Formula	Symmetry	Case	Method	Adsorption energy E$_{ads}$ of CO on a surface metal or metalloid cation [eV]	Adsorption energy E$_{ads}$ of H$_{2}$O on a surface metal or metalloid cation [eV]	CO adsorption energy minus H$_{2}$O adsorption energy on a metal/metalloid cation [eV]
VFeSi$_{2}$O$_{6}$ (010)	C2/c, No. 15	on: cation	r2SCAN+U	-1.05	-1.28	0.23